Simulation summary

crystal  symmetry  system  method  remark  result
Zr2TiPdTe8  Pm  sheet, 2 layers  rVV10  -  cleavage energy 0.5 J/m2
Y$_{3}$Ir$_{2}$AgIn$_{3}$  No. 189  (10-10) surface plane, 13.1 Å slab  optB88-vdW  doubtful: it includes the strain energy of another functional's geometry  surface energy 1.4 J/m2
La$_{4}$As$_{2}$SbBi  No. 10  neutral La-site vacancy ($\mathrm{V_{La}}$) (next to 3 As, 1 Bi and 2 Sb), 32-atom supercell, referenced to the pure elements  DFT (r2SCAN)  -  formation energy 5.8 eV
Cu$_{4}$Al  -  thin film exposing the (110) face, around 12 Å thick, {210} surface in the parent cubic setting, substitutional Pt on the outermost Cu sites  DFT (PBEsol)  -  mean distance to the nearest neighbour 2.500 Å; height between the outermost atoms 11.26 Å; distance from a replaced site to the nearest atom of the rest of the film 2.460 Å